* MnCo4 (I4/m): r²SCAN atomic volume 11 Å3/atom
* Sr3Nb2O7 (Cmcm): r²SCAN mean specific surface energy of the Wulff polyhedron 1.06 J m-2, proportion of the equilibrium particle surface occupied by the dominant facet type 33 %, particle flatness (Wulff model) 1.194, crystal elongation from the Wulff construction 1.05, particle sphericity from the Wulff construction 0.91, E_f of a 5 nm nanoparticle -2.949 eV/atom
* MoP2O7 (C2): r2SCAN+U net spin moment 0.0 μB/atom
* EuCd (Pm-3m), (110) surface: r²SCAN adsorption energy of intact CH4 (r²SCAN) -0.14 eV
* vanadium tetraphosphide (C2/c), interstitial helium (He_i): r²SCAN binding energy of an extra helium atom to the host lattice -1.58 eV, effective volume of one added helium atom 8.6 Å^3, change in total magnetization of the cell upon insertion of one He atom 0.00 μB
* Pt2BiSb (P-6m2): r²SCAN K_0 127 GPa
* KLi2As (Pmmn): DD-r2SCANH with spin-orbit coupling minimum direct energy gap less the fundamental gap with the dielectric-dependent hybrid DD-r²SCANH 0.00 eV
* SrPbGeO4 (P212121), neutral vacant oxygen site (Va_O), O-rich conditions: r²SCAN defect formation enthalpy ΔH_f 3.8 eV
* CsBiMgSe3 (Cmcm): r2SCANh net spin moment 0.0 μB/atom
* Ti4NbC4N (C2/m): r²SCAN mass per unit volume 5.62 g/cm³, cohesive energy (E_coh) 7.18 eV/atom, N(E_F) 0.279 per eV per atom
* ν-dysprosium borate (P-1), interstitial chlorine (Cl_i): the study of a defect (r2SCAN, against HSE06's band edges) formation energy of the defect with the Fermi level at mid-gap, under growth conditions that favour it 2.33 eV, interstitial formation energy at mid-gap (elemental reference) 1.13 eV
* potassium hexachlorocadmate (R-3c): HSE06 calculated electronic band gap 5.5 eV